Calculated properties

Formula  System  Method  Remark  Result
AlClI2 on the mixed aluminum/rhodium-terminated RhAl (110) surface  -  optB88-vdW//rev-vdW-DF2  the same calculation in rev-vdW-DF2 missed its lab check; a pose with a barely broken bond is lower; some starts fell apart, so it may be short-lived  adsorption energy E_ads (negative = bound) -2.53 eV; formation energy taking Al(s), HCl(g), HI(g) and H2(g) as the reference states -5.58 eV
Ta(NtBu)(NMe2)3 adsorbed on α-cristobalite SiO2(101) with 4.9 single silanols per nm²  coverage 0.61 per nm², intact  rev-vdW-DF2//r2SCAN+rVV10  the same calculation in r2SCAN+rVV10 missed its lab check; at best metastable, as a reacted form is lower in r2SCAN+rVV10  adsorption energy (negative if bound) -1.05 eV